Calculated properties

crystal; case; method; Ir-C bond length in the transition state (breaking bond) [Å]; ν_imag of the transition state (magnitude, slab frozen) [cm⁻¹]; q_Bader(ads) at the TS [e]; ZPE correction to Ea,fwd [eV]
reaction IrCp(CO)2* → IrCp(CO)* + CO* on Ir(211) precovered with 7.7 NH per nm²; periodic surface cell of 1.82 square nanometres; rev-vdW-DF2; 2.45; 189; -0.52; -0.04